{"compound": "an O vacancy near the interface of SiO2 on 4H-SiC(1-100)", "system": "0.4 Å into the amorphous SiO2 from interface 1, at a site bonded to 2 Si", "method": "hybrid DFT (HSE06)", "remark": "one site in one model; shallow levels aren't counted; its rebonding leaves an atom further out short of a bond; involves a charge that breaks a bond of the interface's own", "stable charge state at the VBM of 4H-SiC [e]": 2, "stable charge state at the CBM of 4H-SiC [e]": -1}